Compound & Symmetry & System & Theory & Remark & Electron affinity [eV] & measured \\
\hline
GeSi2N4 & P21/m & (010) surface plane, d_slab = 5.9 Å & HSE06@PBE & - & 4.09 & - \\
NaCrSe2 & - & slab cut parallel to the (11-20) plane, slab thickness of about 8 Å, surface indexed in the ordered cell & PBE & - & 4.08 & - \\
In2SeS & R3m & freestanding sheet, number of layers: 1 & RPBE+D3 & doubtful & 4.26 & - \\
zinc monoselenide & - & slab cut parallel to the (10-10) plane, ~14 Å thick & PBE & - & 4.01 & - \\
magnesium metavanadate & C2/m & (110) surface plane, d_slab = 6.5 Å & LDA+U & - & 4.86 & - \\
rutile-type zirconium(IV) oxide & - & (001) surface plane, d_slab = 6.5 Å & PBEsol & - & 2.55 & ZrO2 (phase not stated): electron affinity 2.4 eV \\
wurtzite GaSb & P63mc & (11-20) surface, 6.5 Å film & revPBE+D3(BJ) & - & 4.30 & GaSb (cubic, F-43m): electron affinity 4.06 eV (300 K) \\
cubic scandium(III) nitride & - & (001) surface plane, d_slab = 6.8 Å & PBE & - & 3.33 & - \\